r2SCAN meta-GGA gives B4PAsSb2 [Amm2] (remark: without LO-TO splitting) an ω_max(Γ) of 700 cm-1.

MEAM (force field) gives L12 Pt3V (+3% axial strain in the [001] direction) (remark: without LO-TO splitting) an ω_max(Γ) of 293 cm-1.

r2SCAN+D3(BJ)-ATM predicts that C2FNO [P-1] (remark: without LO-TO splitting) has an ω_max(Γ) of 2317 cm-1.

HISS gives GeO2 [I41/amd] (remark: without LO-TO splitting) an ω_max(Γ) of 870 cm-1. As measured, GeO2 (rutile, P42/mnm) has a highest zone-centre phonon of 870 cm⁻¹ (B2g Raman).

HSE06 hybrid DFT gives Ag2Se3Si [P2_1/c, No. 14] (-3.6% axial strain along [010] at fixed cross-section) (remark: without LO-TO splitting) an ω_max(Γ) of 478 cm-1.

MACE-MPA-0 (machine-learned potential) predicts that monoclinic silver carbonate (external pressure of 2.5 GPa) (remark: without LO-TO splitting) has an ω_max(Γ) of 1441 cm-1.

r2SCAN+D3(BJ) gives V2Te [P4/nmm] (remark: without LO-TO splitting) an ω_max(Γ) of 314 cm-1.

SevenNet-0 (machine-learned potential) gives AsNa2Rb [R-3m, No. 166] (remark: doubtful: it relaxed to a cell whose proportions differ from the given one's by over 8%; without LO-TO splitting) an ω_max(Γ) of 184 cm-1.